At the LMBJ level, Cl substituting for Se in Al2TeSe4 (I4/m) (1 in 16) shows a total spin moment per cell of 1 Bohr magnetons and a max. atomic spin moment m_s of 0.418 Bohr magnetons.

According to SCAN+rVV10, neutral Va_Ga in orthorhombic Ga₂BaB₂O₇ (Cmcm) (24-atom cell) has a total spin moment per cell of 3 Bohr magnetons and a max. atomic spin moment m_s of 0.655 Bohr magnetons.

At the GAM level, Co substituting for Ge in stannite Cu2ZnGeSe4 (I-42m) (1 in 4) (remark: doubtful: the moment doesn't fit the electron count, so bands are partly filled on this k-mesh) shows a total spin moment per cell of 2.775 Bohr magnetons and a max. atomic spin moment m_s of 2.109 Bohr magnetons.

At the r²SCAN+rVV10 level, Se substituting for Al in MgAl2O4 (I41/amd) (1 in 8) shows a total spin moment per cell of 1 Bohr magnetons and a max. atomic spin moment m_s of 0.428 Bohr magnetons.

According to HSE, N_S (site 1 of 3) in trigonal cadmium zinc sulfide (Cd₅ZnS₆) (P31m) (1 in 18) (remark: doubtful) has a total spin moment per cell of 0.999 Bohr magnetons and a max. atomic spin moment m_s of 0.336 Bohr magnetons.

According to GAM, Hf substituting for Lu in YLu2TaO7 (Cmcm) (1 in 8) has a total spin moment per cell of 1 Bohr magnetons and a max. atomic spin moment m_s of 0.274 Bohr magnetons.

At the DFT-LDA level, Ni_Mg in anti-bixbyite Mg₃N₂ (1 in 24) shows a total spin moment per cell of 1.999 Bohr magnetons and a max. atomic spin moment m_s of 1.215 Bohr magnetons.

At the r²SCAN level, F_O (site 2 of 2) in monoclinic calcium cobalt oxide (Ca₅CoO₆) (C2/m) (1 in 18) shows a total spin moment per cell of 8 Bohr magnetons and a max. atomic spin moment m_s of 2.630 Bohr magnetons.

According to vdW-DF2, Hg_Ag (site 2 of 2) in monoclinic scandium palladium silver oxide (Sc₃PdAg₃O₈) (C2/m) (1 in 6) (remark: doubtful) has a total spin moment per cell of 0.002 Bohr magnetons and a max. atomic spin moment m_s of 0.001 Bohr magnetons.

At the GGA-PBEsol level, Ru_Ni in awaruite (FeNi₃) (1 in 24) (remark: doubtful) shows a total spin moment per cell of 37.02 Bohr magnetons.

At the r²SCAN+rVV10 level, Ag_Ge in rhombohedral MnK₂GeF₆ (R3̄) (1 in 4) shows a total spin moment per cell of 19 Bohr magnetons and a max. atomic spin moment m_s of 4.301 Bohr magnetons.

At the r²SCAN+rVV10 level, Ir_Mg in cubic Mg₂Ge (1 in 32) (remark: doubtful: the moment doesn't fit the electron count, so bands are partly filled on this k-mesh) shows a total spin moment per cell of 1.897 Bohr magnetons and a max. atomic spin moment m_s of 0.742 Bohr magnetons.